Calculated properties

1. reaction TaCp(CO)4(g) + 2 SiH3N(CH3)2(g) → TaSi2(s) + 2 CH3NCH2(g) + 5/3 CH3CCH(g) + 4 CO(g) + 19/6 H2(g): rev-vdW-DF2 (remark: this method missed its lab check, putting depositions too far uphill) electronic reaction energy 7.27 eV, reaction free energy with each gas at 1 bar (200 °C) 1.37 eV, reaction free energy with each gas at 1 bar (300 °C) 0.27 eV, reaction free energy with each gas at 1 bar (400 °C) -0.82 eV